Simulation summary

AsSe2 [C2/m], 2D form, N = 3 layers; HSE06+D3; mean nearest-neighbor separation: 2.360 Å; vertical height h between the lowest and highest atoms: 13.95 Å; mean interlayer d-spacing: 5.448 Å
Ag4Cu(100) surface [I4/m], film thickness 9.5 Å; r2SCAN; mean nearest-neighbor separation: 2.746 Å; film thickness measured between the outermost atomic centers: 8.808 Å; shortest interatomic distance: 2.715 Å
Hf3Ti2In3 [P63/mcm], (11-20) surface, 8.2 Å film; r2SCAN; mean nearest-neighbor separation: 2.832 Å; film thickness measured between the outermost atomic centers: 7.588 Å; shortest interatomic distance: 2.651 Å
Ca2Pt2In(010) surface [C2/c], film thickness 11.3 Å; r2SCAN; mean nearest-neighbor separation: 2.745 Å; film thickness measured between the outermost atomic centers: 10.22 Å; shortest interatomic distance: 2.601 Å
Fe2PtNi4(010) surface [Cm], film thickness 3.9 Å; r2SCAN; mean nearest-neighbor separation: 2.388 Å; film thickness measured between the outermost atomic centers: 2.746 Å; shortest interatomic distance: 2.308 Å
Y4Ge2N(001) surface [I4/mmm], film thickness 15.1 Å; r2SCAN; mean nearest-neighbor separation: 2.590 Å; film thickness measured between the outermost atomic centers: 12.68 Å; shortest interatomic distance: 2.282 Å
Cs2ThI6(10-10) surface [P-3m1], film thickness 14.5 Å; HSE06; mean nearest-neighbor separation: 3.270 Å; film thickness measured between the outermost atomic centers: 12.49 Å; shortest interatomic distance: 3.035 Å
Y3Ni2Si2(100) surface [Immm], film thickness 6.0 Å; r2SCAN; mean nearest-neighbor separation: 2.521 Å; film thickness measured between the outermost atomic centers: 3.976 Å; shortest interatomic distance: 2.232 Å
MgZn5Se4Te2(10-10) surface [P31m], film thickness 18.5 Å; HSE06; mean nearest-neighbor separation: 2.488 Å; film thickness measured between the outermost atomic centers: 17.23 Å; shortest interatomic distance: 2.381 Å
Ag2Zn8Ga [C2/m], (001) surface, 19.0 Å film; r2SCAN; mean nearest-neighbor separation: 2.622 Å; film thickness measured between the outermost atomic centers: 17.94 Å; shortest interatomic distance: 2.550 Å
BaSrCdPBi(110) surface [Cmc21], film thickness 13.3 Å; HSE06; mean nearest-neighbor separation: 2.826 Å; film thickness measured between the outermost atomic centers: 12.90 Å; shortest interatomic distance: 2.560 Å
Ru3Co3Ni2Al4 [P2/m], (100) surface, 6.1 Å film; PBEsol; mean nearest-neighbor separation: 2.431 Å; film thickness measured between the outermost atomic centers: 4.241 Å; shortest interatomic distance: 2.361 Å
FeRh2Pt(100) surface [I-4m2], film thickness 3.8 Å; r2SCAN; mean nearest-neighbor separation: 2.536 Å; film thickness measured between the outermost atomic centers: 1.886 Å; shortest interatomic distance: 2.516 Å
Y5Te, (110)-cut slab, approximately 13 Å thick, with Lu on the outermost Y sites; PBEsol; mean nearest-neighbor separation: 3.211 Å; vertical height h between the lowest and highest atoms: 11.18 Å; d_NN between a substituted site and the rest of the film: 3.054 Å
In3Sb2(10-10) surface [P-3m1], film thickness 4.2 Å; r2SCAN; mean nearest-neighbor separation: 2.990 Å; film thickness measured between the outermost atomic centers: 2.659 Å; shortest interatomic distance: 2.897 Å
Na2CrF4(010) surface [P21/c], film thickness 9.4 Å; HSE06; mean nearest-neighbor separation: 2.048 Å; film thickness measured between the outermost atomic centers: 8.212 Å; shortest interatomic distance: 1.971 Å
Ru5Pt2(010) surface [Immm], film thickness 3.8 Å; r2SCAN; mean nearest-neighbor separation: 2.532 Å; film thickness measured between the outermost atomic centers: 1.944 Å; shortest interatomic distance: 2.489 Å
MnCoO4 [Imma], (110) surface, 6.0 Å film; r2SCAN; mean nearest-neighbor separation: 1.819 Å; film thickness measured between the outermost atomic centers: 4.478 Å; shortest interatomic distance: 1.749 Å
LiMgPtSb(110) surface [F-43m], film thickness 4.6 Å; r2SCAN; mean nearest-neighbor separation: 2.667 Å; film thickness measured between the outermost atomic centers: 2.724 Å; shortest interatomic distance: 2.611 Å
Sc2AuAl3(10-10) surface [P63/mmc], film thickness 9.3 Å; r2SCAN; mean nearest-neighbor separation: 2.754 Å; film thickness measured between the outermost atomic centers: 8.082 Å; shortest interatomic distance: 2.509 Å
Fe2AgS3 [P21/c], (001) surface, 10.6 Å film; PBEsol (remark: doubtful); mean nearest-neighbor separation: 2.186 Å; film thickness measured between the outermost atomic centers: 9.402 Å; shortest interatomic distance: 2.098 Å
CaNi4Sn6(100) surface [I-42m], film thickness 10.1 Å; r2SCAN; mean nearest-neighbor separation: 2.559 Å; film thickness measured between the outermost atomic centers: 9.240 Å; shortest interatomic distance: 2.409 Å
WNi2(110) surface [Immm], film thickness 6.4 Å; r2SCAN; mean nearest-neighbor separation: 2.516 Å; film thickness measured between the outermost atomic centers: 4.155 Å; shortest interatomic distance: 2.504 Å
MgHgBeS3(11-20) surface [P3m1], film thickness 3.9 Å; r2SCAN; mean nearest-neighbor separation: 2.202 Å; film thickness measured between the outermost atomic centers: 2.387 Å; shortest interatomic distance: 1.983 Å
Mn8Co(100) surface [I4/mmm], film thickness 11.0 Å; PBEsol (remark: doubtful); mean nearest-neighbor separation: 2.393 Å; film thickness measured between the outermost atomic centers: 9.909 Å; shortest interatomic distance: 2.361 Å
Ta2Mo3 [P4/mmm], (110) surface, 6.7 Å film; r2SCAN; mean nearest-neighbor separation: 2.712 Å; film thickness measured between the outermost atomic centers: 4.539 Å; shortest interatomic distance: 2.622 Å
CoPtNi2Al4 [P4mm], (110) surface, 8.1 Å film; r2SCAN; mean nearest-neighbor separation: 2.448 Å; film thickness measured between the outermost atomic centers: 6.411 Å; shortest interatomic distance: 2.360 Å
SrCuBi(11-20) surface [P-6m2], film thickness 13.6 Å; r2SCAN; mean nearest-neighbor separation: 2.838 Å; film thickness measured between the outermost atomic centers: 11.77 Å; shortest interatomic distance: 2.534 Å
BeCd4Te5(100) surface [Imm2], film thickness 4.4 Å; HSE06; mean nearest-neighbor separation: 2.605 Å; film thickness measured between the outermost atomic centers: 3.023 Å; shortest interatomic distance: 2.349 Å
Pd2ZnIn(110) surface [Fm-3m], film thickness 6.7 Å; r2SCAN; mean nearest-neighbor separation: 2.668 Å; film thickness measured between the outermost atomic centers: 4.927 Å; shortest interatomic distance: 2.610 Å
Ba4Mg3Ag(110) surface [P4/mmm], film thickness 5.9 Å; r2SCAN; mean nearest-neighbor separation: 3.454 Å; film thickness measured between the outermost atomic centers: 3.652 Å; shortest interatomic distance: 3.311 Å
AgCuNiSn(010) surface [Ama2], film thickness 8.9 Å; r2SCAN; mean nearest-neighbor separation: 2.559 Å; film thickness measured between the outermost atomic centers: 7.534 Å; shortest interatomic distance: 2.503 Å